Computed values

Formula  Space group  System  Method  Remark  (0/-) level relative to the valence band maximum [eV]  (0/-) level's depth below the conduction band minimum [eV]
o-HfO2  Pca21, No. 29  point defect W_Hf, total magnetic moment 2 μB for q = 0 and 3 μB for q = -1  DFT (r2SCAN)  this method missed its lab check  4.10  0.84